Crystal, Space group, Functional, Result
Rh₆Cr₅Mo, P2/m, DFT-r2SCAN, states at the Fermi level per eV per atom of its element (Mo 4d) 1.02; states at the Fermi level per eV per atom of its element (Cr 3d) 0.80; states at the Fermi level per eV per atom of its element (Rh 4d) 0.55
PdNi₇Fe₄, P1̄, DFT-r2SCAN, states at the Fermi level per eV per atom of its element (Fe 3d) 0.67; states at the Fermi level per eV per atom of its element (Ni 3d) 0.61; states at the Fermi level per eV per atom of its element (Pd 4d) 0.45
ZnPtYb, Pnma, DFT-r2SCAN, states at the Fermi level per eV per atom of its element (Yb 5d) 0.41; states at the Fermi level per eV per atom of its element (Yb 4f) 0.93; states at the Fermi level per eV per atom of its element (Pt 5d) 0.16; states at the Fermi level per eV per atom of its element (Zn 3d) 0.007
AlAu₆Mn₂, P4₂/mnm, DFT-r2SCAN, states at the Fermi level per eV per atom of its element (Mn 3d) 0.24; states at the Fermi level per eV per atom of its element (Au 5d) 0.057; states at the Fermi level per eV per atom of its element (Al 3p) 0.33
AgCa₂Si, Fm3̄m, DFT-r2SCAN, states at the Fermi level per eV per atom of its element (Ca 3d) 0.41; states at the Fermi level per eV per atom of its element (Ag 4d) 0.050; states at the Fermi level per eV per atom of its element (Si 3p) 0.74
V₆Zr₂Sb₉, P4/nmm, DFT-r2SCAN, states at the Fermi level per eV per atom of its element (Zr 4d) 0.71; states at the Fermi level per eV per atom of its element (V 3d) 0.84; states at the Fermi level per eV per atom of its element (Sb 5s) 0.019; states at the Fermi level per eV per atom of its element (Sb 5p) 0.23
GaNiCoCr, F4̄3m, DFT-r2SCAN, states at the Fermi level per eV per atom of its element (Cr 3d) 1.14; states at the Fermi level per eV per atom of its element (Co 3d) 0.31; states at the Fermi level per eV per atom of its element (Ni 3d) 0.17; states at the Fermi level per eV per atom of its element (Ga 4s) 0.046; states at the Fermi level per eV per atom of its element (Ga 4p) 0.11
SnGa₄Mg, P1̄, DFT-r2SCAN, states at the Fermi level per eV per atom of its element (Ga 4s) 0.075; states at the Fermi level per eV per atom of its element (Ga 4p) 0.25; states at the Fermi level per eV per atom of its element (Sn 5s) 0.071; states at the Fermi level per eV per atom of its element (Sn 5p) 0.37
hR24-WB₃, R3̄m, DFT-r2SCAN, states at the Fermi level per eV per atom of its element (W 5d) 0.18; states at the Fermi level per eV per atom of its element (B 2p) 0.052
RhNbSi, Pnma, DFT-r2SCAN, states at the Fermi level per eV per atom of its element (Nb 4d) 0.29; states at the Fermi level per eV per atom of its element (Rh 4d) 0.20; states at the Fermi level per eV per atom of its element (Si 3p) 0.045
YbSbI₆, C2, r2SCAN+rVV10, states at the Fermi level per eV per atom of its element (Yb 5d) 0.086; states at the Fermi level per eV per atom of its element (Yb 4f) 3.56; states at the Fermi level per eV per atom of its element (Sb 5s) 0.44; states at the Fermi level per eV per atom of its element (Sb 5p) 0.009; states at the Fermi level per eV per atom of its element (I 5p) 0.48
AlFeSc, Imma, DFT-r2SCAN, states at the Fermi level per eV per atom of its element (Sc 3d) 0.82; states at the Fermi level per eV per atom of its element (Fe 3d) 0.76; states at the Fermi level per eV per atom of its element (Al 3p) 0.26
SnAg₂Sr₃, Cmmm, DFT-r2SCAN, states at the Fermi level per eV per atom of its element (Sr 4d) 0.35; states at the Fermi level per eV per atom of its element (Ag 4d) 0.014; states at the Fermi level per eV per atom of its element (Sn 5s) 0.023; states at the Fermi level per eV per atom of its element (Sn 5p) 0.37
Zn₃LaCa₂, Cmmm, DFT-r2SCAN, states at the Fermi level per eV per atom of its element (Ca 3d) 0.50; states at the Fermi level per eV per atom of its element (La 5d) 1.17; states at the Fermi level per eV per atom of its element (La 4f) 0.16; states at the Fermi level per eV per atom of its element (Zn 3d) 0.007
Pt₂Y₃Si₂, Cmcm, DFT-r2SCAN, states at the Fermi level per eV per atom of its element (Y 4d) 0.72; states at the Fermi level per eV per atom of its element (Pt 5d) 0.25; states at the Fermi level per eV per atom of its element (Si 3p) 0.33
Co2Ni4Ga2C, P4/mmm, DFT-r2SCAN, states at the Fermi level per eV per atom of its element (Co 3d) 0.35; states at the Fermi level per eV per atom of its element (Ni 3d) 0.29; states at the Fermi level per eV per atom of its element (Ga 4s) 0.010; states at the Fermi level per eV per atom of its element (Ga 4p) 0.052; states at the Fermi level per eV per atom of its element (C 2p) 0.043
Zr6MnP2, P-62m, DFT-r2SCAN, states at the Fermi level per eV per atom of its element (Zr 4d) 0.65; states at the Fermi level per eV per atom of its element (Mn 3d) 0.49; states at the Fermi level per eV per atom of its element (P 3p) 0.072
Al₂RhZr₆, P6̄2m, DFT-r2SCAN, states at the Fermi level per eV per atom of its element (Zr 4d) 1.22; states at the Fermi level per eV per atom of its element (Rh 4d) 0.36; states at the Fermi level per eV per atom of its element (Al 3p) 0.38
InRh₂Y, Fm3̄m, DFT-r2SCAN, states at the Fermi level per eV per atom of its element (Y 4d) 0.23; states at the Fermi level per eV per atom of its element (Rh 4d) 0.20; states at the Fermi level per eV per atom of its element (In 5s) 0.004; states at the Fermi level per eV per atom of its element (In 5p) 0.27
CoTi₅, P6₃/mmc, DFT-r2SCAN, states at the Fermi level per eV per atom of its element (Ti 3d) 1.12; states at the Fermi level per eV per atom of its element (Co 3d) 0.45
BaY3Ru, Pmma, DFT-r2SCAN, states at the Fermi level per eV per atom of its element (Ba 5d) 0.85; states at the Fermi level per eV per atom of its element (Y 4d) 0.69; states at the Fermi level per eV per atom of its element (Ru 4d) 0.22
Zn₂RuMgY₄, R3̄m, DFT-r2SCAN, states at the Fermi level per eV per atom of its element (Y 4d) 0.76; states at the Fermi level per eV per atom of its element (Ru 4d) 0.30; states at the Fermi level per eV per atom of its element (Zn 3d) 0.010
Au₃Pd₄Sc₂, C2/m, DFT-r2SCAN, states at the Fermi level per eV per atom of its element (Sc 3d) 0.68; states at the Fermi level per eV per atom of its element (Pd 4d) 0.21; states at the Fermi level per eV per atom of its element (Au 5d) 0.081
Ag₃MgSc₄, Pmmm, DFT-r2SCAN, states at the Fermi level per eV per atom of its element (Sc 3d) 1.08; states at the Fermi level per eV per atom of its element (Ag 4d) 0.064
Au₄PtMg, C2/c, DFT-r2SCAN, states at the Fermi level per eV per atom of its element (Pt 5d) 0.41; states at the Fermi level per eV per atom of its element (Au 5d) 0.098
FeAs₂O₇, C2, r2SCAN+U, states at the Fermi level per eV per atom of its element (Fe 3d) 0.29; states at the Fermi level per eV per atom of its element (As 4s) 0.004; states at the Fermi level per eV per atom of its element (As 4p) 0.012; states at the Fermi level per eV per atom of its element (O 2p) 0.19
Zr5S4, I4/m, DFT-r2SCAN, states at the Fermi level per eV per atom of its element (Zr 4d) 1.09; states at the Fermi level per eV per atom of its element (S 3p) 0.13
Sr2Ag4AuGa3, P-4m2, DFT-r2SCAN, states at the Fermi level per eV per atom of its element (Sr 4d) 0.46; states at the Fermi level per eV per atom of its element (Ag 4d) 0.069; states at the Fermi level per eV per atom of its element (Au 5d) 0.071; states at the Fermi level per eV per atom of its element (Ga 4s) 0.054; states at the Fermi level per eV per atom of its element (Ga 4p) 0.77
AuRh₃B, R3̄m, DFT-r2SCAN, states at the Fermi level per eV per atom of its element (Rh 4d) 1.08; states at the Fermi level per eV per atom of its element (Au 5d) 0.35; states at the Fermi level per eV per atom of its element (B 2p) 0.12
ZnCuPd₂, Fm3̄m, DFT-r2SCAN, states at the Fermi level per eV per atom of its element (Pd 4d) 0.081; states at the Fermi level per eV per atom of its element (Cu 3d) 0.095; states at the Fermi level per eV per atom of its element (Zn 3d) 0.006
Mn₃La₄Sb₈, I4̄2m, r2SCAN+rVV10, states at the Fermi level per eV per atom of its element (La 5d) 0.45; states at the Fermi level per eV per atom of its element (La 4f) 0.050; states at the Fermi level per eV per atom of its element (Mn 3d) 0.33; states at the Fermi level per eV per atom of its element (Sb 5s) 0.017; states at the Fermi level per eV per atom of its element (Sb 5p) 0.11
tetragonal CuSrO₂, -, DFT-r2SCAN, states at the Fermi level per eV per atom of its element (Sr 4d) 0.001; states at the Fermi level per eV per atom of its element (Cu 3d) 0.089; states at the Fermi level per eV per atom of its element (O 2p) 0.047